| crystal | space group | theory | average distance from the Ti site to its 12 nearest neighbors [Å] |
|---|---|---|---|
| TiCo2 | C2/m | DFT (PBEsol) | 2.564 |